CuPt-type In0.5Ga0.5As, neutral antisite As on the In sublattice, 28-atom cell by PBEsol -> average outward displacement of the defect's nearest neighbors -0.016 angstrom, maximum change in position of a host atom 0.092 angstrom
Cu2Sb-type MnAlGe (space group P4/nmm, #129), (100) slab, 9.6 Å film by PBEsol -> workfunction 4.63 eV